formula  symmetry  system  functional  remark  surface energy [J/m^2]
Fe5Co  Cmmm  (010) surface, 6.0 Å film  DFT (PBE)  -  2.42
ZrCd2  I4/mmm  (110) surface, 6.6 Å film  DFT (PBEsol)  -  1.33
scandium oxide (Sc2O3)  No. 12  (1 0 0) face, film thickness 11.3 Å  rigid-ion Morse (force field)  -  1.70
(1 0 0)-oriented Fe2YB2 surface  No. 139  film thickness 5.4 Å  DFT (PBE)  -  2.59
(10-10)-oriented wurtzite cadmium sulfide surface  -  film thickness 3.6 Å  CHGNet 0.3.0+D3(BJ) (machine-learned potential)  -  0.35
(1 1 0)-oriented Ga2Sc3N5 surface  No. 139  film thickness 8.8 Å  DFT (PBEsol)  -  1.09
(11-20)-oriented delafossite silver aluminate surface  No. 166  film thickness 5.8 Å  DFT (LDA)  doubtful: it includes the strain energy of another functional's geometry  1.51
(11-20)-oriented CoNiO2 surface  No. 166  film thickness 8.3 Å  DFT (r2SCAN)  doubtful: it includes the strain energy of another functional's geometry  1.71
(1 0 0)-oriented Sn4CuAu3 surface  No. 12  film thickness 5.4 Å  DFT (PBEsol)  -  1.00
(1 1 0)-oriented RuNi surface  No. 123  film thickness 7.2 Å  r2SCAN+rVV10  doubtful: it includes the strain energy of another functional's geometry  3.15
(1 0 0)-oriented ε-InAu3 surface  -  film thickness 9.4 Å  LDA (VWN)  doubtful: it includes the strain energy of another functional's geometry  1.04
CoAg  P-6m2  (11-20) surface, 9.3 Å film  DFT (PBEsol)  -  1.16
CoAl  R-3m  (11-20) surface, 6.8 Å film  DFT (PBEsol)  doubtful: it includes the strain energy of another functional's geometry  2.11
(10-10)-oriented 2H-aluminum phosphide surface  -  film thickness 16.8 Å  DFT (PBE)  -  0.79
Th2S3-type Ti2O3  Pnma  (100) surface, 15.6 Å film  LDA+U  doubtful: it includes the strain energy of another functional's geometry  2.15
(0001)-oriented trigonal tellurium surface  -  film thickness 10.0 Å  DFT (PBEsol)  doubtful: it includes the strain energy of another functional's geometry  0.39
(11-20)-oriented Zn2AsBr surface  No. 160  film thickness 4.0 Å  PET-OMAD-S (machine-learned potential)  -  0.19
(1 1 0)-oriented TiHf2N3 surface  No. 139  film thickness 4.5 Å  PET-MAD-S 1.6 (machine-learned potential)  -  1.54
(1 1 0)-oriented γ-copper(I) iodide surface  No. 216  film thickness 6.3 Å  DFT (PBEsol)  -  0.12
lithium orthoantimonate (Li3SbO4)  No. 139  (1 0 0) face, film thickness 10.4 Å  DFT (LDA)  doubtful: it includes the strain energy of another functional's geometry  0.89
(0 1 0)-oriented NiFeB2 surface  No. 38  film thickness 7.1 Å  PET-OMat-S (machine-learned potential)  -  2.85
(10-10)-oriented K2ClBr surface  No. 166  film thickness 3.8 Å  MACE-MPA-0 (machine-learned potential)  -  0.27
(0 1 0)-oriented IrTiO4 surface  No. 65  film thickness 12.9 Å  MACE-MPA-0 (machine-learned potential)  -  0.57
(0 0 1)-oriented MoW2Si6 surface  No. 21  film thickness 13.2 Å  PET-OMat-S (machine-learned potential)  -  1.64